{"compound": "CoLaSr(100)", "space_group": "Cmcm, no. 63", "system": "5.9 Å slab", "method": "PBEsol", "remark": "doubtful: a label or description may not fit the structure that was computed", "density of states within about 0.2 eV of the Fermi level [states/eV per atom]": 1.324, "spin polarisation near the Fermi level [%]": 3.27, "largest spin moment on one atom [μB]": 0.903}